DFT results

Task: estimate the rev-vdW-DF2 result for the band of the O-H stretch of weakly hydrogen-bonded OH bonded to Si (the higher in wavenumber of 2 such; 2 modes per cell) at the reacting site before the step O-H* + Hf(MeCp)2Me(OMe) → O-Hf(MeCp)2(OMe)* + CH4 on Q³ α-cristobalite SiO₂(101) surface (4.9 SiOH nm⁻²) (computational cell 1.6 nm² in area).
Answer: mean length of the stretching bonds 0.976 Å